Calculated properties

formula, case, method, result
"(Ge, Sn):ZrO2, antipolar orthorhombic Pbca, Ge/(all cations) = 6.25%, Sn/(all cations) = 6.25%", "unstressed, disorder represented by a single Zr28Ge2Sn2O64 quasirandom cell", r2SCAN+rVV10, effective coordination number of Ge 5.8; average length of bonds to Ge 1.953 angstrom; effective coordination number of Zr 6.8; average length of bonds to Zr 2.146 angstrom; effective coordination number of Sn 6.6; average length of bonds to Sn 2.125 angstrom
antipolar orthorhombic (Pbca) ZrO2 with Ge on 6.25% of the cation sites and Ti on 6.25% of the cation sites, "stress-free, one quasi-random Zr28Ge2Ti2O64 cell", r2SCAN+rVV10, effective coordination number of Ge 5.3; average length of bonds to Ge 1.918 angstrom; effective coordination number of Zr 6.8; average length of bonds to Zr 2.144 angstrom; effective coordination number of Ti 6.0; average length of bonds to Ti 2.019 angstrom